DFT results

Q: What does transition-state theory on r²SCAN+rVV10 give for the reaction [C5HF6O2]* + MoO2Cl2 → Cl* + [C5HF6O2]MoO2Cl at a full inhibitor layer of hexafluoroacetylacetone (enol) (bound by Hhfac + NH2* → C5HO2F6* + NH3; 1.7 per nm²), less one molecule per cell, on amorphous Si3N4 with 4.3 NH2 and 4.3 NH per nm² (1.16 nm² cell, gas at 10 Pa) (remark: not checked against measurements; its edge-sharing tetrahedra may be unusually reactive; one patch of a glass that a learned potential made; the slab has a lower form; with estimated vibrations)?
A: The log10 of the pre-exponential factor for the reaction from the adsorbed state in s⁻¹ at 400 °C is 13.2 and the log10 of the rate constant from the adsorbed state in s⁻¹ at 400 °C is -5.7.

Task: estimate the PBE0-D3(BJ)//ωB97X-D3(BJ) result for the gas-phase dissociative ionization e⁻ + Sn(OH)(acac) → Sn(acac)⁺ + OH + 2 e⁻ (acac: acetylacetonato) (remark: not checked against measurements).
Answer: thermochemical onset at 0 K 9.55 eV

Task: estimate the r²SCAN with semicore states result for an In atom (bonded to 6 O at 2.07 to 2.52 Å) in In-Ga-Zn oxide (amorphous, 3:1:2 metal atomic ratio) (defect-free, quenched sample 4) (remark: such values missed their lab check, which had only other elements; a learned potential made the glass).
Answer: indium-115 quadrupolar coupling C_Q -251 MHz

Task: estimate the transition-state theory on optB88-vdW//r²SCAN+rVV10 result for the reaction O-H* + Hf(MeCp)2Me(OMe) → O-Hf(MeCp)2(OMe)* + CH4 (Hf(MeCp)2Me(OMe) = methoxo(methyl)bis(methylcyclopentadienyl)hafnium) at a full inhibitor layer of (dimethylamino)trimethylsilane (bound by SiMe3(NMe2) + H* → SiC3H9* + C2H7N; 2.5 per nm²), less one molecule per cell, on amorphous HfO₂ with 6.7×10¹⁴ OH/cm² (1.19 nm² cell, gas at 10 Pa) (remark: not checked against measurements; a spectator ligand has slipped on or left its metal; an unconfirmed saddle; one patch of a glass that a learned potential made; the separated products may be too high; with estimated vibrations).
Answer: log10(r_net / s⁻¹) per site at 150 °C, competing reactions neglected -6.5, log10(r_net / s⁻¹) per site at 250 °C, competing reactions neglected -5.3 and log10(r_net / s⁻¹) per site at 350 °C, competing reactions neglected -5.1

Q: What does r²SCAN-D4//ωB97X-D3(BJ) give for the gas-phase ion-pair formation e⁻ + MgH(vinyl) → MgH⁺ + C2H3⁻ + e⁻ (remark: not checked against measurements)?
A: The thermochemical onset at 0 K is 9.39 eV.

Q: What does RPBE at r²SCAN's lattice give for the (Sn_Si + P_Si) complex in low quartz (silicon(IV) oxide) (charge +1, C1 symmetry)?
A: The interatomic distance d_P–O from the defect P, averaged over 4 adjacent O atoms is 1.553 Å.

Task: estimate the rev-vdW-DF2//r²SCAN+rVV10 result for the reaction SiH2Cl2(g) → SiHCl2* + H* (dissociative adsorption) at two neighbouring atoms of a step's edge (bare Si and bare Si) on otherwise H-saturated Si(001)(2×1) containing SB steps without rebonding (4.73 nm² cell) (remark: not checked against measurements).
Answer: adsorption energy prior to reaction, negative for binding -0.36 eV and energy of the product relative to the separated reactants -2.40 eV

Task: estimate the r²SCAN ΔSCF result for Sb on Ga's site in beta-Ga2O3 (C2/m) (charge 0, on the Ga site with 6 O at 1.94 to 2.07 Å, atom: O with 2 Ga at 1.82 Å and 1 Sb at 2.15 Å, 2.1 Å from the defect) (remark: such values missed their lab check).
Answer: O 1s XPS chemical shift vs. the equivalent site in the defect-free crystal -0.55 eV, ΔEB(O 1s) relative to the perfect-crystal O site average -0.43 eV, initial-state O 1s binding-energy shift with respect to the corresponding site in the pristine crystal -0.24 eV and screening contribution to the O 1s binding-energy shift with respect to the corresponding site in the pristine crystal -0.31 eV

Q: What does r²SCAN+rVV10 on rev-vdW-DF2 geometries give for an ordered monolayer of the amine C4H11N (R-NH2 → RNH2*, R = butyl) on bare Mo(110) (4.09 molecules per nm², 2 per cell) (remark: not checked against measurements)?
A: The monolayer formation energy per molecule from the uncoated substrate and the vapor (negative values favorable) is -1.36 eV and the work function of the unfunctionalized surface is 4.77 eV.

Q: What does r2SCAN give for the P_Sc substitutional defect in the Σ11(113)[11̄0] STGB of AuCu3-type Al₃Sc (substituting for Sc 1.9 Å from the boundary plane, one solute atom per 1.11 nm²) (remark: not checked against measurements; the solute relaxes over 1 Å off that site)?
A: The solute binding energy relative to a substitutional site in bulk Al₃Sc, negative if bound is -0.46 eV.

Task: estimate the r²SCAN+rVV10 on rescaled rev-vdW-DF2 geometries result for Al-terminated RuAl(100) with one Ru atom 4.3 Å below the surface replaced by F (F relaxes off the site) (remark: the same calculation in rev-vdW-DF2 missed its lab check on pure metals).
Answer: substitutional formation energy E_f (μ_F from gaseous HF minus 1/2 H₂, μ_Ru from bulk solid Ru) 2.28 eV

Task: estimate the detailed balance with unit sticking on rev-vdW-DF2 result for PH₃(ads) on CoAl(110) with Al/Co termination (remark: this method missed its lab check on binding energies).
Answer: log10 of the desorption rate constant in s⁻¹ at 200 °C -1.2, log10 of the desorption rate constant in s⁻¹ at 300 °C 1.7 and log10 of the desorption rate constant in s⁻¹ at 400 °C 3.7

Q: What does PBE0-D3(BJ)//ωB97X-D3(BJ) give for F⁺ fragment ion production via e⁻ + TiF₂(OH)₂ → TiF(OH)₂ + F⁺ + 2e⁻ in the gas phase (remark: not checked against measurements)?
A: The thermochemical onset at 0 K is 23.07 eV.

Task: estimate the RPBE//rev-vdW-DF2 result for loss of one Cl atom from adsorbed SiCl₃F to the surface, forming SiCl₂F* and Cl*, on Si-terminated MoSi₂(112) in the tetragonal phase (remark: not checked against measurements).
Answer: reaction energy at infinite separation of the adsorbed species -1.28 eV

Task: estimate the one-shot HSE06 on r²SCAN+rVV10 orbitals and geometries result for a T-phase (P42/nmc) ZrO₂ (110) film with 6 layers of metal ions and vacuum on both sides (indexed on a 3.6 × 3.6 × 5.2 Å cell, with 2 HCl taken up on each face per 26 Å² cell) (remark: not checked against measurements).
Answer: total energy of the corresponding bulk phase relative to the bulk m-phase (P21/c) 96.6 meV per cation

Task: estimate the HSE06 result for substitutional Mg on the Sn site in freestanding 1T-SnSe₂ monolayer (remark: such values missed their lab check).
Answer: ε(+2/0) − Ev 0.22 eV, Ec − ε(+2/0) 1.30 eV, position of the +2/0 defect transition level relative to E_vac -6.36 eV, ε(0/-2) − Ev 1.38 eV, Ec − ε(0/-2) 0.14 eV and position of the 0/-2 defect transition level relative to E_vac -5.20 eV

Task: estimate the ωB97M-V//ωB97X-D3(BJ) result for gaseous In(NEtMe)2⁻ (anion of: bis(ethylmethylamido)indium).
Answer: ground-state 2S + 1 value 1

Q: What does PBE0-D3(BJ)//ωB97X-D3(BJ) give for the WF₃⁺ + F + 2e⁻ channel in electron ionization of gaseous WF₄ (remark: not checked against measurements; a ground state's spin is unsure)?
A: The thermochemical onset at 0 K is 13.72 eV.

Task: estimate the LAK + Boltzmann transport with a constant mean free path result for B6 Nb5 (No. 65) (r2SCAN structure, axes a < c < b) (remark: the same calculation in r2SCAN missed its lab check).
Answer: low-field Hall coefficient R0 for H ∥ a at T = 295 K -5.12 ×10⁻¹⁰ m³/C, ordinary low-field Hall coefficient RH for B ∥ b at 295 K (negative for electrons) -2.60 ×10⁻¹⁰ m³/C, low-field ordinary Hall coeff. (295 K, B ∥ c, n-type negative) -0.871 ×10⁻¹⁰ m³/C and ordinary Hall coefficient R0 in the weak-field limit at 295 K, averaged over directions (negative for electron-like carriers) -2.86 ×10⁻¹⁰ m³/C

Q: What does ωB97M-V//ωB97X-D3(BJ) give for gaseous Hf(NMe2)(OH)2 (name: (dimethylamido)dihydroxohafnium)?
A: The ΔE_relax (cation, neutral geometry → cation geometry) is -0.21 eV and the energy change on structural relaxation of the anion after vertical electron attachment is -0.10 eV.

Q: What does r²SCAN+rVV10 on rescaled rev-vdW-DF2 geometries give for Rh(110) with subsurface interstitial C (1.6 C atoms/nm², most stable site 2.15 to 4.3 Å deep) (remark: the same calculation in rev-vdW-DF2 missed its lab check on pure metals)?
A: The C absorption energy relative to CH₄(g) − 2 H₂(g) (negative if exothermic) is 2.32 eV and the energy difference ΔE with respect to C at the surface adsorption site is 1.10 eV.

Task: estimate the r²SCAN+rVV10 with HSE06 band edges + a hydrogenic model with r²SCAN's band mass result for the C_Sb defect in zinc-blende indium monoantimonide (in the growth that favours it most, with chemical potentials relative to the elements of 0 eV for C and -0.41 eV for Sb) (remark: an unsure finite-size correction; not checked against measurements).
Answer: charge-state 0 formation energy (EF at the VB maximum) 3.14 eV

Task: estimate the r2SCAN result for a Si dangling bond back-bonded to three Si atoms near the SiO₂/Si(001) interface (0.8 Å into the Si from interface 2) (remark: one site in one model; the same calculation in HSE06 failed its lab check).
Answer: 0/-1 trap level above the silicon valence band edge 0.58 eV

Q: What does DD-r²SCAN give for the (Hᵢ + Mg_Hf) complex in HfZrO₄ (hafnium zirconate) (No. 7) (an ordered alloy, in its lowest form at each charge) (remark: not checked against measurements)?
A: The relaxation volume in charge state -1 with the Fermi level at the valence band maximum is 1.8 Å^3, the V_rel (q = -1, EF = CBM) is -0.3 Å^3, the gradient of formation energy against tensile biaxial strain, (001) plane, charge -1, p-type limit (EF at VBM) is -4 meV/% and the strain derivative of the defect formation energy under uniaxial tension along [100], charge state -1, Fermi level at the VBM is 16 meV/%.

Task: estimate the HSE06 on r²SCAN+rVV10 geometries result for Sc-doped polar orthorhombic ZrO₂ (Pca2₁) with Sc on 18.8% of cation sites and charge-compensating vacancies on 4.69% of O sites (stress-free, one quasi-random Zr26Sc6O61 cell, uniform polarization reversal through the tetragonal structure) (remark: not checked against measurements; a more distorted form of the stress-free polar phase is lower).
Answer: activation barrier for ferroelectric switching 18.5 meV per formula unit

Task: estimate the ωB97M(2)//PBE0-D3(BJ) result for the gas-phase reaction [Mg(iBu)2]2 → 2 Mg(iBu)2 (remark: not checked against measurements).
Answer: dissociation enthalpy at 298 K 99.6 kJ/mol

Task: estimate the HSE06-D3//r²SCAN+rVV10 result for EtSH adsorbed on bare wurtzite ZnO(10-10) (coverage 0.75 per nm², reacted: split into C2H5S (on Zn) and H (on O), 1 S-H bond opened) (remark: not checked against measurements; other products may be lower).
Answer: reactive chemisorption energy, gas-phase reference (negative = exothermic) -1.82 eV

Task: estimate the r²SCAN+rVV10 result for the reaction Mg (adatom) + In (top layer) → Mg (top layer) + In (adatom) (incorporation of an adatom) on clean InN(11-20) (1.40 nm² cell).
Answer: Bader charge of the Mg atom (as an adatom) 1.14 e and Bader charge of the Mg atom (in the top layer) 1.67 e

Q: What does HSE06-D3//r²SCAN+rVV10 give for AlMe2Cl adsorbed on Ge(100)-(2×1), with one OH and one H on each dimer, and every OH on the same side of the row (coverage 0.78 per nm², intact) (remark: not checked against measurements; counts from the monomer, though the vapour can be largely dimers)?
A: The adsorption energy E_ads (negative = exothermic) is -1.94 eV.

Task: estimate the r²SCAN+rVV10 result for wurtzite AlN co-doped with Li (4.17% of cation sites) and V (4.17% of cation sites) (stress-free, one quasi-random Al44Li2V2N48 cell).
Answer: mass density 3.274 g/cm³, effective polar phonon frequency perpendicular to c 647 1/cm and effective frequency of polar phonons polarized along c 578 1/cm

Task: estimate the detailed balance with unit sticking on rev-vdW-DF2 result for SiH₃CH₃(ads) on CoSi(100) with Co/Si termination (remark: this method missed its lab check on binding energies).
Answer: log10 of the desorption rate constant in s⁻¹ at 200 °C 3.9, log10 of the desorption rate constant in s⁻¹ at 300 °C 6.0 and log10 of the desorption rate constant in s⁻¹ at 400 °C 7.5

Task: estimate the B2GP-PLYP-D3(BJ)//ωB97X-D3(BJ) result for gaseous OsO3 (name: osmium trioxide).
Answer: IE_v 11.42 eV